Computed values

| crystal | method | energy relative to the R3m structure [meV/atom] |
|---|---|---|
| 3C-SiC | GFN1-xTB (tight binding) | -15.57 |